Computed values

Within r2SCAN meta-GGA, Ba2InReO6 [Fm-3m] is found to have a mean atoms-in-molecules (AIM) charge on Ba of 1.59 e, a mean atoms-in-molecules (AIM) charge on In of 2.01 e, a mean atoms-in-molecules (AIM) charge on Re of 2.53 e and a mean atoms-in-molecules (AIM) charge on O of -1.29 e.